{"formula": "As6LaY5", "sg": "C2/m", "case": "(010) surface plane, film 18.5 angstroms in thickness", "xc": "HISS", "theoretical energy gap [eV]": 0.00}
{"formula": "GaPd2Pt3", "sg": "C2/m", "case": "(010) surface plane, film 4.2 angstroms in thickness", "xc": "HISS", "theoretical energy gap [eV]": 0.00}
{"formula": "AlBa2Pt", "sg": "R3m", "xc": "HSEsol", "theoretical energy gap [eV]": 0.00}
{"formula": "Ag4Cu5", "case": "(001) film, about 12 Å thick ({531} on the underlying cubic axes), with Rh for the outermost Ag", "xc": "optB88-vdW", "theoretical energy gap [eV]": 0.00}